Compound; Symmetry; Method; Result; measured
BiInSe3; R3m, #160; vdW-DF3-opt2; "calculated density 6.89 g cm⁻³; formation energy with respect to competing phases -2 meV per atom"; -
AlPt2Sc2; Immm, #71; r2SCAN meta-GGA; atomic volume 18.2 A^3/atom; -
EuOBr; P4/nmm; the free ion's multiplets; effective paramagnetic moment μ_eff of the isolated f-electron ion at room temperature 3.1 Bohr magnetons; -
AlCNSi; P3m1, #156; r2SCAN meta-GGA; "B_0 217 GPa; G 160 GPa; elastic modulus (E) 385 GPa"; -
Be2Co3Hf; P6/mmm, #191; DFT (PBE); "max. atomic moment 0.48 Bohr magnetons; J_s 0.22 T; unsigned degree of spin polarisation at E_F 60 %; ferromagnetic stabilization energy relative to the lowest competing magnetic order 3 meV per magnetic atom"; -
Cr2LaO6Sr; P1, #1; r2SCAN+U; "calculated density 6.20 g cm⁻³; formation energy with respect to competing phases 8 meV per atom"; -
Ge4LiMg2Mn5; P4mm, #99; r2SCAN meta-GGA; "max. atomic moment 4.20 Bohr magnetons; unsigned degree of spin polarisation at E_F 23 %"; -
Rb2Ti2O5; C2/m; r2SCAN+rVV10; "G 35 GPa; elastic modulus (E) 91 GPa"; -
LaLuS2Se; Cmc2_1, #36; an optimally tuned hybrid (PBE-based); "tuned fraction of short-range exact exchange 32.2 %; Wannier function spread (tuning orbital) 2.84 Å²"; -
CaF6NaSc; P-3, #147; HSE06 hybrid DFT; computed band-gap energy 8.68 eV; -
CrFeO3; R3c, #161; r2SCAN meta-GGA; "max. atomic moment 3.72 Bohr magnetons; J_s 0.00 T; ferromagnetic stabilization energy relative to the lowest competing magnetic order -214 meV per magnetic atom"; -
H6IrLa; R-3m, #166; r2SCAN meta-GGA; "calculated density 7.24 g cm⁻³; formation energy with respect to competing phases 102 meV per atom; cohesive energy per atom 3.64 eV per atom"; -
Rb8As2Te9; P-1; r2SCAN+rVV10; net magnetization 0.00 μB/atom; -
trigonal cesium bismuth bromide; -; r2SCAN+rVV10; "calculated density 4.82 g cm⁻³; cohesive energy per atom 2.91 eV per atom"; density = 4.65 g/cm³
As4Li3MnY2; P-3m1, #164; DFT (PBE); E_form -0.91 eV per atom; -
Li3Pb; Fm-3m, #225; DFT (PBE); computed band-gap energy 0.00 eV; -
Cl4H4NP; C2/m, #12; r2SCAN+D4; atomic volume 20.4 A^3/atom; -
Mn2P2Sr; P-3m1, #164; r2SCAN meta-GGA; "max. atomic moment 3.88 Bohr magnetons; J_s 0.00 T; ferromagnetic stabilization energy relative to the lowest competing magnetic order -376 meV per magnetic atom"; -
O6ReV2; P4_2/mnm, #136; a test of r2SCAN's magnetic order (no splitting calculated); HSE06-calculated average altermagnetic (AM) splitting of opposite-spin bands 0.000 eV; -
KMoO6Re; F-43m, #216; r2SCAN meta-GGA; net magnetization 0.00 μB/atom; -
BiLiNa2O4; P2/c, #13; r2SCAN meta-GGA; E_form -1.57 eV per atom; -
Br6CdTh; P-31c, #163; r2SCAN meta-GGA; atomic volume 36.7 A^3/atom; -
Br6CaCdRb2; Fm-3m, #225; a fit to the RPA's screening (on r2SCAN's bands); range-separation parameter 1.18 Å⁻¹; -
BaF4Pd; Cmc2_1, #36; r2SCAN meta-GGA; net magnetization 0.00 μB/atom; -